Task: estimate the r²SCAN result for MgPtIn2 (No. 63).
Answer: theoretical bandgap energy 0.0 eV

Task: estimate the HSE06 result for Y2PtC (No. 166).
Answer: theoretical bandgap energy 0.0 eV

Q: What does HSE06 give for Ca2ThI6 (No. 164)?
A: The theoretical bandgap energy is 0.8 eV.

Q: What does r²SCAN give for CrNi2H2 (No. 12)?
A: The theoretical bandgap energy is 0.0 eV.

Task: estimate the HSEsol result for AgGaSiS4 (No. 82).
Answer: theoretical bandgap energy 3.5 eV

Task: estimate the r²SCAN+rVV10 result for Li3LaI6 (No. 38).
Answer: theoretical bandgap energy 2.2 eV

Task: estimate the r²SCAN+U result for K2CoI3Br2 (No. 81).
Answer: theoretical bandgap energy 1.8 eV

Task: estimate the GGA-PBE result for La2YSe3Cl3 (No. 189).
Answer: theoretical bandgap energy 1.4 eV

Measurements on Ni3ZnN (Pm-3m) find a band gap of 0 eV (perovskite, a metal, no gap).
Task: estimate the GGA-PBE result for cubic antiperovskite Ni3ZnN.
Answer: theoretical bandgap energy 0.0 eV

Task: estimate the GGA-PBE result for FeCr2S4 (No. 12).
Answer: theoretical bandgap energy 0.0 eV

Task: estimate the HSE06 result for ErMgF5 (No. 71) (remark: 4f levels left out).
Answer: theoretical bandgap energy 9.9 eV

Q: What does r²SCAN give for CuCo3Os4O12 (No. 204)?
A: The theoretical bandgap energy is 0.0 eV.